Computed values

zinc(II) oxide (space group #186), wurtzite, uniaxial strain perpendicular to the (11-20) plane, in-plane lattice parameters fixed / DFT-PBEsol (remark: not checked against measurements; in r2SCAN an instability sets in before the peak) / ideal strength under uniaxial strain (first maximum of the true stress) 26.3 GPa / critical engineering strain εc at peak tensile stress 21 %